Mg₂HfNbN₄ (space group P2/m, #10) by DFT-r2SCAN => N(E_F) including spin-orbit coupling 0.22 per eV per atom, cohesive energy per atom with spin-orbit coupling (SOC) 5.79 eV per atom
ErIrSi (space group Pnma, #62) by DFT-r2SCAN => N(E_F) including spin-orbit coupling 0.31 per eV per atom
InIr₂Te₃ (space group P-3m1, #164) by r2SCAN+rVV10 => N(E_F) including spin-orbit coupling 0.63 per eV per atom
Pd₇SnBi₂As₂ (space group I4/mmm, #139) by DFT-r2SCAN => N(E_F) including spin-orbit coupling 0.27 per eV per atom
ScNiIrAl (space group F-43m) by DFT-r2SCAN => N(E_F) including spin-orbit coupling 0.60 per eV per atom, cohesive energy per atom with spin-orbit coupling (SOC) 5.47 eV per atom
NbNiIr (space group P6₃/mmc, #194) by DFT-r2SCAN => N(E_F) including spin-orbit coupling 0.21 per eV per atom, cohesive energy per atom with spin-orbit coupling (SOC) 6.22 eV per atom
Rb₂Ta(IO₃)₆ (space group R-3, #148) by DFT-r2SCAN => N(E_F) including spin-orbit coupling 0.24 per eV per atom
NbPd₉Au₂ (space group P4/mmm, #123) by DFT-r2SCAN => N(E_F) including spin-orbit coupling 0.76 per eV per atom